Calculated properties

1. Ti(N(CH3)2)2(HCl)N adsorbed on N/Ti-terminated TiN(100): rev-vdW-DF2 (remark: some starts fell apart, so it may be short-lived) Ti-Cl bond length of the adsorbed species 2.84 Å, Cl-H bond length of the adsorbed species 1.30 Å